{"compound": "SnGe3Si12", "space_group": "P1", "system": "neutral antisite Ge on the Si sublattice (Ge_Si) (site 5 of 12), 32-site supercell, all Δμ = 0 relative to the elemental phases", "method": "MACE-MPA-0 (machine-learned potential)", "formation energy [eV]": 0.0}
{"compound": "Pt3PdS4", "space_group": "Fmmm", "system": "neutral antisite Pd on the Pt sublattice (Pd_Pt) (site 2 of 2), 24-site supercell, all Δμ = 0 relative to the elemental phases", "method": "LDA", "remark": "doubtful: it includes the strain energy of another functional's geometry", "formation energy [eV]": 0.0}
{"compound": "MoTaN2", "space_group": "P6_3/mmc", "system": "neutral antisite Ta on the Mo sublattice (Ta_Mo), 32-site supercell, all Δμ = 0 relative to the elemental phases", "method": "PET-OMat-S (machine-learned potential)", "formation energy [eV]": -1.3}
{"compound": "InGa2N3", "space_group": "P-3m1", "system": "neutral O interstitial (O_i), 24-site supercell, all Δμ = 0 relative to the elemental phases", "method": "PBE+D4", "remark": "doubtful: it includes the strain energy of another functional's geometry", "formation energy [eV]": 1.3}
{"compound": "Nb3TaPN3", "space_group": "Pm", "system": "neutral H interstitial (H_i), 32-site supercell, all Δμ = 0 relative to the elemental phases", "method": "r2SCAN+D3(BJ)", "remark": "doubtful: it includes the strain energy of another functional's geometry", "formation energy [eV]": 0.2}
{"compound": "HfTiO4", "space_group": "P21/m", "system": "neutral Ti vacancy, 24-atom cell, from the pure elements", "method": "LDA", "remark": "doubtful: it includes the strain energy of another functional's geometry", "formation energy [eV]": 14.9}
{"compound": "GeSiC2", "space_group": "R3m", "system": "neutral antisite Si on the C sublattice (Si_C) (site 2 of 2), 28-site supercell, all Δμ = 0 relative to the elemental phases", "method": "PBEsol", "remark": "doubtful: it includes the strain energy of another functional's geometry", "formation energy [eV]": 0.9}
{"compound": "SnTiS3Se", "space_group": "P3m1", "system": "neutral vacancy on the Se sublattice (V_Se), 24-site supercell, all Δμ = 0 relative to the elemental phases", "method": "PBE+D3(BJ)", "formation energy [eV]": 1.2}
{"compound": "GaAlNP", "space_group": "R3m", "system": "neutral antisite Al on the P sublattice (Al_P), 28-site supercell, all Δμ = 0 relative to the elemental phases", "method": "PBE+D3(BJ)", "remark": "doubtful: it includes the strain energy of another functional's geometry", "formation energy [eV]": 2.3}
{"compound": "SnTiS4", "space_group": "P-3m1", "system": "neutral vacancy on the Sn sublattice (V_Sn), 24-site supercell, all Δμ = 0 relative to the elemental phases", "method": "SevenNet-0+D3(BJ) (machine-learned potential)", "formation energy [eV]": 3.3}
{"compound": "TiSiN2O", "space_group": "Cc", "system": "neutral vacancy on the Si sublattice (V_Si), 30-site supercell, all Δμ = 0 relative to the elemental phases", "method": "SCAN", "remark": "doubtful: it includes the strain energy of another functional's geometry", "formation energy [eV]": 10.8}
{"compound": "Al2Mo", "space_group": "P4/mmm", "system": "neutral vacancy on the Al sublattice (V_Al), 48-atom supercell at +0.75% equibiaxial strain parallel to (001), Mo-rich growth conditions", "method": "r2SCAN", "formation energy [eV]": 3.5}
{"compound": "In2Ga2Se3Te", "space_group": "P3m1", "system": "neutral Ga vacancy (site 2 of 2), under -3% of biaxial strain in the (0001) plane (on the ordered crystal's own axes), 32-atom cell, from the pure elements", "method": "PBE+D3(BJ)", "formation energy [eV]": 1.7}
{"compound": "Cu7AgO4", "space_group": "C2/m", "system": "neutral antisite Ag on the Cu sublattice (Ag_Cu) (site 4 of 4), 36-site supercell, all Δμ = 0 relative to the elemental phases", "method": "PET-OMat-S (machine-learned potential)", "formation energy [eV]": 0.6}
{"compound": "AlIn2Sc2N5", "space_group": "R3m", "system": "neutral vacancy on the In sublattice (V_In) (site 2 of 2), 40-site supercell, all Δμ = 0 relative to the elemental phases", "method": "PBEsol", "formation energy [eV]": 4.5}
{"compound": "Sn3HfO8", "space_group": "P2/m", "system": "neutral vacancy on the O sublattice (V_O) (site 4 of 4), 24-site supercell, all Δμ = 0 relative to the elemental phases", "method": "PBEsol", "remark": "doubtful: it includes the strain energy of another functional's geometry", "formation energy [eV]": 4.2}